First-principles data

K2PdS2 in Cmc21, (010) surface, 22.9 Å film by HSE06 -> theoretical smallest direct gap 1.810 eV
rhombohedral ordered In0.2Al0.8P0.8As0.2 in R3m, (11-20) facet, film thickness 4.0 Å by HISS -> theoretical smallest direct gap 3.238 eV
tetragonal PtSnO4 in I41md, (110) facet, film thickness 9.3 Å by HISS+SOC -> theoretical smallest direct gap 2.842 eV
triclinic ordered ReS0.5Se0.5Te in P-1, 2D sheet, 3L by HISS -> theoretical smallest direct gap 1.667 eV, hole effective mass (harmonic mean over directions) 1.025 m0
calcium zirconium oxide (CaZrO3), (010) thin film, thickness ≈ 10 Å, indices referred to the ordered cell, Zn substituted for the outermost Ca by HISS -> theoretical smallest direct gap 4.609 eV
orthorhombic ordered Cd0.4Zn0.6S0.8Se0.2 in Imm2, (100) facet, film thickness 5.9 Å by HISS -> theoretical smallest direct gap 3.205 eV
tetragonal NbRbFr2Te4 in I-42m, (100) facet, film thickness 13.8 Å by HSEsol (remark: doubtful: the cells may differ in a second way, such as a distortion that only some of them made, so their differences needn't come from the stated change) -> theoretical smallest direct gap 1.762 eV
rhombohedral La2SeF2Cl2 in R-3m by r2SCAN+rVV10 -> theoretical smallest direct gap 3.071 eV
PtS2 in Pbca by HSE06 -> theoretical smallest direct gap 2.303 eV
orthorhombic SnZrS2Se2 in Pmn21, 2D sheet, layer number N = 1 by HSE06+D3(BJ) -> theoretical smallest direct gap 1.622 eV
monoclinic BiPbO2F in P21/m by HSE06 -> theoretical smallest direct gap 3.482 eV
rhombohedral TlAcSe2 in R-3m, (11-20) facet, film thickness 4.5 Å by GGA-PBEsol -> theoretical smallest direct gap 2.158 eV
hexagonal CuBa2LiP2 in P-6m2, (11-20) facet, film thickness 6.4 Å by r²SCAN -> theoretical smallest direct gap 0.762 eV
hexagonal ordered SrAuP0.5As0.5 in P-6m2, (11-20) facet, film thickness 4.4 Å by sX-LDA -> theoretical smallest direct gap 1.138 eV
monoclinic InSb3STe5 in Cm by LDA -> theoretical smallest direct gap 0.471 eV
orthorhombic Ti2ZrGeO8 in Cmm2 by HSE06 -> theoretical smallest direct gap 3.318 eV